- aluminum nitride (AlN), Ru atom occupying an Al lattice site (Ru<sub>Al</sub>), charge 0, spin 1/2, about C1 symmetry, nucleus: Al with 4 N at 1.88 to 1.90 Å, 3.13 Å from the atom with the most spin: hybrid DFT (HSE06) (remark: the isotropic part lacks core polarization) isotropic ²⁷Al HFCC 8.41 MHz, ²⁷Al dipolar hyperfine coupling b (A<sub>∥</sub> = a<sub>iso</sub> + 2b) 0.85 MHz
- sapphire (alumina), Ni atom occupying an Al lattice site (Ni<sub>Al</sub>), charge -1, spin 1, about C3 symmetry, nucleus: Al with 6 O at 1.89 to 1.94 Å, 2.62 Å from the atom with the most spin: hybrid DFT (HSE06) (remark: the isotropic part lacks core polarization) isotropic ²⁷Al HFCC -1.45 MHz, ²⁷Al dipolar hyperfine coupling b (A<sub>∥</sub> = a<sub>iso</sub> + 2b) 0.99 MHz